Compound	Symmetry	Method	Computed smallest direct gap [eV]
HfZr2SiO8	Amm2	hybrid DFT (HSE06)	5.216